| compound | case | method | remark | energy of solution from the gas phase (negative if energetically favourable) [eV] | zero-point energy correction to the solution energy [eV] |
|---|---|---|---|---|---|
| amorphous Zr2Al2O7 | one H2 molecule, at one cell's lowest site, centred 2.08 Å from the nearest atom of the undisturbed glass, closest contact H to O 1.94 Å | r²SCAN+rVV10 | not checked against measurements; a learned potential made the glass; for the intact gas, which may also react with the glass | 0.36 | 0.20 |